Compound & Space group & Case & Theory & Remark & Result \\
\hline
InGaMgO$_4$ (indium gallium magnesium oxide) & R3m, no. 160 & biaxially strained by -1.6% in the (0001) plane & DFT-r2SCAN & - & strain energy per atom 5.835 meV per atom; direction-averaged in-plane stress σ$_{ip}$ (positive for tension) -5.060 GPa \\
tetragonal WO$_3$ & P4/nmm, no. 129 & shear strain of +1.5% between the [001] and [100] directions & PET-MAD-S 1.6 (machine-learned potential) & - & strain energy per atom 0.552 meV per atom; shearing stress (τ) 0.827 GPa \\
ordered PbGe$_{0.75}$Sn$_{0.25}$ & Cmm2, no. 35 & biaxially strained by +1% in the (100) plane & DFT-r2SCAN & doubtful & strain energy per atom 1.103 meV per atom \\
fcc Fe & Fm-3m, no. 225 & uniaxially strained by -1% along [110] & MACE-MPA-0 (machine-learned potential) & - & strain energy per atom 0.541 meV per atom; applied uniaxial stress (σ > 0 for tension) -1.776 GPa \\
BaSrY2O5 & P-1 & +1.5% biaxial strain in the (001) plane & DFT-PBEsol & - & strain energy per atom 3.274 meV per atom; direction-averaged in-plane stress σ$_{ip}$ (positive for tension) 2.179 GPa \\
Rb$_2$K$_2$AuBr$_2$Cl & P2/m, no. 10 & biaxially strained by +2.4% in the (001) plane & PET-OMAD-S (machine-learned potential) & - & strain energy per atom 2.369 meV per atom; direction-averaged in-plane stress σ$_{ip}$ (positive for tension) 0.428 GPa \\
NiPtO$_4$ (nickel platinum oxide) & P-3m1, no. 164 & uniaxially strained by -3% along [0001] & rVV10 & - & strain energy per atom 1.675 meV per atom; applied uniaxial stress (σ > 0 for tension) -1.693 GPa \\
Cs$_4$Li$_3$AgTi$_2$Te$_8$ & C2, no. 5 & biaxially strained by +1% in the (001) plane & PET-OMat-S (machine-learned potential) & - & strain energy per atom 0.601 meV per atom; direction-averaged in-plane stress σ$_{ip}$ (positive for tension) 0.258 GPa \\
Sc2CuC2 & C2/m & -1% uniaxial strain along [001] & PET-OMat-S (machine-learned potential) & doubtful: it relaxed to a cell whose proportions differ from the given one's by over 8% & strain energy per atom 0.289 meV per atom; applied uniaxial stress (σ > 0 for tension) -0.807 GPa \\
zinc blende BeSe & F-43m, no. 216 & -3% (111) biaxial strain, out-of-plane dimension fixed & GFN1-xTB (tight binding) & - & strain energy per atom 24.32 meV per atom; direction-averaged in-plane stress σ$_{ip}$ (positive for tension) -8.202 GPa \\
GeSb$_2$Te$_4$ & - & two-dimensional crystal, uniaxial Δa/a$_0$ = +2% at fixed transverse dimensions, with a the shortest lattice vector & DFT-PBEsol & - & strain energy per atom 2.170 meV per atom; in-plane uniaxial stress (+ tensile, − compressive) 1.781 N/m \\
CSe2 & P42/mnm & +2.25% shear strain between [110] and [001] & MACE-MPA-0+D3(BJ) (machine-learned potential) & - & strain energy per atom 0.132 meV per atom; shearing stress (τ) 0.066 GPa \\
Ag$_8$Cu intermetallic & C2/m, no. 12 & biaxially strained by +3% in the (100) plane & PET-OMat-S (machine-learned potential) & - & strain energy per atom 11.49 meV per atom; direction-averaged in-plane stress σ$_{ip}$ (positive for tension) 3.398 GPa \\
Sc2Se2Te & Immm & -0.5% biaxial strain in the (001) plane & PET-OMat-S (machine-learned potential) & - & strain energy per atom 0.502 meV per atom; direction-averaged in-plane stress σ$_{ip}$ (positive for tension) -0.598 GPa \\
Ga$_2$Al$_2$NP$_3$ & P3m1, no. 156 & uniaxially strained by -1.5% along [0001] & MACE-MPA-0 (machine-learned potential) & - & strain energy per atom 2.180 meV per atom; applied uniaxial stress (σ > 0 for tension) -2.536 GPa \\
GaAl$_4$BP$_6$ & Cm, no. 8 & uniaxially strained by +3% along [010] & MACE-MPA-0 (machine-learned potential) & - & strain energy per atom 5.806 meV per atom; applied uniaxial stress (σ > 0 for tension) 3.143 GPa \\
CsLaSn2O6 & P4/mmm & -1.5% uniaxial strain along [001] & SevenNet-0 (machine-learned potential) & - & strain energy per atom 2.164 meV per atom; applied uniaxial stress (σ > 0 for tension) -3.283 GPa \\
CoPt$_7$ intermetallic & I4/mmm, no. 139 & biaxially strained by +1.6% in the (001) plane & EAM (force field) & - & strain energy per atom 5.586 meV per atom; direction-averaged in-plane stress σ$_{ip}$ (positive for tension) 3.713 GPa \\
MnFeCo$_2$Ni$_4$ intermetallic & Pmm2, no. 25 & biaxially strained by -4.5% in the (001) plane & MACE-MPA-0 (machine-learned potential) & - & strain energy per atom 44.91 meV per atom; direction-averaged in-plane stress σ$_{ip}$ (positive for tension) -15.57 GPa \\
delta-TiH$_2$ & - & uniaxially strained by -1% along [110] & PET-MAD-S 1.6 (machine-learned potential) & - & strain energy per atom 0.158 meV per atom; applied uniaxial stress (σ > 0 for tension) -0.695 GPa \\
Mg$_2$PbCl$_6$ (magnesium lead chloride) & P-31m, no. 162 & biaxially strained by -1.5% in the (0001) plane & TM & - & strain energy per atom 2.328 meV per atom; direction-averaged in-plane stress σ$_{ip}$ (positive for tension) -0.958 GPa \\
cubic CaSiO3 perovskite & Pm-3m & -0.75% biaxial strain in the (001) plane & rigid-ion Morse (force field) & - & strain energy per atom 0.824 meV per atom; direction-averaged in-plane stress σ$_{ip}$ (positive for tension) -1.843 GPa \\
ScTe (scandium telluride) & P6$_3$/mmc, no. 194 & biaxially strained by -1% in the (0001) plane & MACE-MPA-0 (machine-learned potential) & - & strain energy per atom 0.937 meV per atom; direction-averaged in-plane stress σ$_{ip}$ (positive for tension) -0.589 GPa \\
Nb$_3$W$_2$Mo$_3$ intermetallic & Immm, no. 71 & +2% (001) biaxial strain, out-of-plane dimension fixed & PET-OMat-S (machine-learned potential) & - & strain energy per atom 20.44 meV per atom; direction-averaged in-plane stress σ$_{ip}$ (positive for tension) 9.344 GPa \\